First-principles data

Task: estimate the r2SCAN meta-GGA result for AcBiSe in I4/mmm.
Answer: magnetic moment 0.00 μB per atom

Task: estimate the r2SCAN+rVV10 result for KI2O5F in Pc.
Answer: calculated bandgap energy 3.48 eV